{"compound": "Na32O15", "space_group": "Im-3m, #229", "system": "spin polarisation off", "method": "DFT (r2SCAN)", "density [g/cm³]": 2.38, "cohesive energy [eV/atom]": 2.91}
{"compound": "Fe6Ge5", "space_group": "C2/m", "method": "DFT (r2SCAN)", "density [g/cm³]": 8.00, "energy above competing phases [meV/atom]": 103, "cohesive energy [eV/atom]": 4.26, "states at Fermi level [per eV per atom]": 0.42}
{"compound": "Ag2HgSnTe3S", "space_group": "Cm, #8", "method": "r2SCAN+rVV10", "density [g/cm³]": 6.44, "energy above competing phases [meV/atom]": 46, "cohesive energy [eV/atom]": 2.81}
{"compound": "cubic double perovskite lead magnesium tungstate", "method": "DFT (r2SCAN)", "density [g/cm³]": 9.42, "energy above competing phases [meV/atom]": 16, "cohesive energy [eV/atom]": 5.32, "observed": "Pb2MgWO6 (C2221): density 9190 kg/m³, or 9.19 g/cm³"}
{"compound": "Y3Ni6Al2", "space_group": "Im-3m, #229", "method": "DFT (r2SCAN)", "density [g/cm³]": 6.38, "energy above competing phases [meV/atom]": -14, "cohesive energy [eV/atom]": 4.84, "states at Fermi level [per eV per atom]": 0.55}
{"compound": "silver iodide", "space_group": "F-43m, #216", "method": "r2SCAN+rVV10", "density [g/cm³]": 5.59, "energy above competing phases [meV/atom]": 20, "cohesive energy [eV/atom]": 2.54, "observed": "density 5.683 g/cm³ (miersite (α), 303 K); AgI (phase not stated): cohesive energy 453.23 kJ/mol (enthalpy of atomisation at 298 K)"}
{"compound": "ordered Mg0.75Cd0.25S", "space_group": "Cmmm, #65", "method": "r2SCAN+rVV10", "density [g/cm³]": 3.58, "energy above competing phases [meV/atom]": 28, "cohesive energy [eV/atom]": 3.83}
{"compound": "Bi15AuGe16Te48", "space_group": "C2, #5", "method": "r2SCAN+rVV10", "density [g/cm³]": 6.51, "energy above competing phases [meV/atom]": 11, "cohesive energy [eV/atom]": 3.01}